First-principles data

CrB-type NbB (Cmcm) by r2SCAN+rVV10 → modulus of rigidity (G) 213 GPa, E-modulus 509 GPa
orthorhombic Pt1 S1 Y2 (Cmcm, No. 63) by r²SCAN → modulus of rigidity (G) 46 GPa, E-modulus 119 GPa
Zr4Zn3 (P6/mmm) by r²SCAN → modulus of rigidity (G) 52 GPa, E-modulus 134 GPa
cubic In2 N1 Zr3 (P4_132, No. 213) by r²SCAN → modulus of rigidity (G) 76 GPa, E-modulus 193 GPa
RhO2 (P42/mnm) by r²SCAN → modulus of rigidity (G) 88 GPa, E-modulus 236 GPa
monoclinic Ba1 S4 Sn3 (Cm, No. 8) by r2SCAN+rVV10 → modulus of rigidity (G) 19 GPa, E-modulus 47 GPa
alabandite (MnS) by r2SCAN+U+rVV10 → modulus of rigidity (G) 49 GPa, E-modulus 124 GPa
HfPdGe (P21/m) by r²SCAN → modulus of rigidity (G) 83 GPa, E-modulus 213 GPa